Simulation summary

amorphous SiO2 capped with amorphous Hf0.5Zr0.5O2, O atom (bonded to 3 Zr at 2.06 to 2.16 Å; 2.2 Å from the defect's centre; 5.6 Å into the amorphous Hf0.5Zr0.5O2 from the interface) at interstitial H (charge +1; 4.6 Å into the amorphous Hf0.5Zr0.5O2 from the interface) in a stack by r²SCAN ΔSCF on HSE06 geometries (remark: atoms' shifts narrowly missed their lab check; one small model of the interface) -> O 1s core-level shift with respect to the mean binding energy in the interior of a-Hf0.5Zr0.5O2 without the defect -0.18 eV
monoclinic HfO2 (space group P21/c), Lu on Hf's site next to Zr on Hf's site, charge -1, atom: O with 1 Zr at 2.00 Å, 1 Hf at 2.09 Å and 1 Lu at 2.15 Å, 2.0 Å from the defect by r2SCAN meta-GGA -> ground-state Bader charge of O -1.31 e, O Bader charge variation ΔQ with respect to the perfect lattice -0.01 e
amorphous mixed oxide of indium, gallium and zinc in the atomic proportions 1:1:2, Zn atom (bonded to 4 O at 1.89 to 2.06 Å), no defects, quench #8 by r2SCAN meta-GGA (remark: such values missed their lab check; a learned potential made the glass) -> electric quadrupole interaction constant C_Q(⁶⁷Zn) 26.5 MHz, asymmetry parameter η of the electric field gradient tensor 0.34
Y-doped InGaZnO4 (R3m, 11.1% of In sites substituted, 1.4×10²¹ cm⁻³), non-SOC calculation, crystal with distinct Ga and Zn layers, ordered array of charge-neutral dopants, undoped lattice constants from r2SCAN by HSE06 on r²SCAN geometries (remark: not checked against measurements) -> host-core-aligned shift of the valence band maximum (VBM) with doping -0.010 eV, Bloch spectral weight of the VB edge 98 %, Y contribution to the valence band maximum 0.1 %, CBM shift upon doping, with host-core alignment 0.139 eV, unfolded spectral weight of the conduction band minimum 96 %, Y contribution to the conduction band minimum 0.9 %
lone Zr adatom on stepped Ti(0001) at the B step (triangular microfacet) by transition-state theory on PBEsol (remark: the same calculation in r2SCAN+rVV10 missed its lab check on barriers) -> rate constant k(25 °C) per path for hops along the step's lower edge 290000 s⁻¹, rate constant k(100 °C) per path for hops along the step's lower edge 6.7e+06 s⁻¹, rate constant k(250 °C) per path for hops along the step's lower edge 2.5e+08 s⁻¹, rate constant k(400 °C) per path for hops along the step's lower edge 1.8e+09 s⁻¹
fluorinated Y2O3(111) surface of the bixbyite phase at a F coverage of 3.1 nm⁻², reaction YI* + F* + SiI4(g) → YI2* + SiFI3(g) at a top Y atom (originally bonded to 3 O and 3 F), 1.94 nm^2 surface supercell by rev-vdW-DF2//r²SCAN+rVV10 (remark: not checked against measurements; a state may be metastable) -> energy change on ligand uptake -0.15 eV
(0001) LaF3 surface, ligand transfer F* + TiBr4 → Br* + TiFBr3, which hands Br to a top La atom (originally bonded to 9 F), 1.33 nm^2 surface supercell by HSE06-D3(BJ)//r²SCAN+rVV10 (remark: not checked against measurements; other bonds change too) -> reaction energy from the separated reactants to the separated products -0.45 eV, reaction energy from the separated reactants to the adsorbed products, before desorption -1.94 eV, desorption energy of the volatile product 1.48 eV
a-In-Ga-O (cation ratio In:Ga = 2:1), O atom (neighbours Ga at 1.92 Å (which has 4 O), Ga at 1.93 Å (6 O), In at 2.23 Å (4 O), In at 2.62 Å (7 O); 2.34 Å from the defect) at an O vacancy (charge 0; the missing O was bonded to 2 In and 1 Ga; nearest metals In at 1.5 Å, In at 1.8 Å, Ga at 1.9 Å, Ga at 3.5 Å and In at 3.6 Å) by LAK with a full core hole on r²SCAN geometries (remark: such values missed their lab check; a learned potential made the glass) -> shift in the O K-edge absorption threshold with respect to the same atom without the defect -0.19 eV, defect-induced shift of the same atom's O K-edge absorption centroid -0.33 eV
gas-phase reaction VCl4 + N2H4 → V(NH2NH)Cl3 + HCl by PW6B95-D3(BJ)//ωB97X-D3(BJ) (remark: the same calculation in ωB97M-V missed its lab check on transition metals' reaction enthalpies) -> heat of reaction ΔH at 298 K -25.6 kJ/mol
hydroxylated α-Al2O3(0001) surface with 15.3 bridging OH groups per nm², band of the O-H stretch of hydrogen-bonded OH bonded to two Al (the lower in wavenumber of 2 such; one mode per cell) at the reacting site before the step O-SiMe3* + AlMe3 → O-AlMe2* + SiMe4 (earlier: SiMe3(NMe2) binds at O-H and loses NMe2 as HNMe2), supercell cross-section 1.4 nm² by DFT (PBEsol) -> mean bond length ⟨r⟩ of the stretching bonds 0.987 Å
tetragonal P4mm PbTiO3(001) slab between two Ru-terminated RuAl(001) contacts held at the same potential, 16 cation planes thick, ending in TiO2 below and PbO above, CsCl-type RuAl strained to fit the film, abrupt single-domain model, at the top electrode by r²SCAN+rVV10 (remark: this method missed its lab check; the electrode is strained by up to 8.0%; carriers spilled into the film in r2SCAN+rVV10, so barriers and fields reflect a pinned band edge, not the interface; includes any change in the interface's bonding) -> electron barrier change ΔΦn upon polarization switching (away from the electrode minus toward it) -0.18 eV, effective screening length of the electrodes -0.009 Å
platinum dialuminide (space group Fm-3m, No. 225), vacancy-assisted Pd migration, occupying the Al lattice site, associated with a missing Al atom by optB86b-vdW on r²SCAN geometries (remark: not checked against measurements; activation energies built on it missed their lab check) -> migration barrier in all three dimensions 1.35 eV, E_saddle,max (solute hops) − E_min (solute–vacancy pair) 1.35 eV
tetragonal strontium titanium oxide, substitutional Os on the Ti site (Os_Ti), total magnetic moment 2 μB for q = 0 and 1 μB for q = -1 by r2SCAN meta-GGA (remark: depends on the cell's size; may include a distortion of the host itself; this method missed its lab check) -> E(0/−1) - E_VBM 2.07 eV, E_CBM - E(0/−1) 0.23 eV
hafnium zirconate (space group Pc, No. 7), W–La defect pair (W_Hf–La_Zr), polar orthorhombic phase, Hf and Zr in alternate (001) planes, charge -2, spin 3/2, about C1 symmetry, nucleus: O with 2 Zr at 2.01 to 2.14 Å and 1 W at 2.06 Å, 2.06 Å from the atom with the most spin by HSE06 hybrid DFT -> smallest-magnitude principal value of the ¹⁷O hyperfine tensor 0.29 MHz, oxygen-17 hyperfine interaction tensor eigenvalue with the middle absolute value -4.92 MHz, ¹⁷O HFC principal value Aii (greatest in magnitude) -7.10 MHz, core spin-polarisation contribution to A_iso(¹⁷O) 1.59 MHz
wurtzite AlN (space group P63mc), Cd on Al's site, charge +1, spin 1, about C1 symmetry, nucleus: Al with 4 N at 1.87 to 1.89 Å, 1.89 Å from the atom with the most spin, the higher in isotropic coupling's size of 2 such by DD-PBE0 on HSE06 geometries -> ²⁷Al nuclear quadrupole coupling constant (NQCC) 4.35 MHz, Voronoi spin population of the atom -0.001 electrons
hydroxylated bixbyite In2O3(111) surface with 3.4 bridging OH groups per nm², C atom (in C5H5Mg; bonded to H, 2 C and Mg; one of 5 alike) of the adsorbed product of the step O-H* + MgCp2 → O-Mg(C5H5)* + CpH, surface coverage 0.56 nm⁻² by HSE06 ΔSCF on r²SCAN+rVV10 geometries (remark: not checked against measurements; the product may have lower forms) -> chemical shift of the C 1s binding energy against C with H, 2 C and Mg neighbours in magnesocene vapour -1.43 eV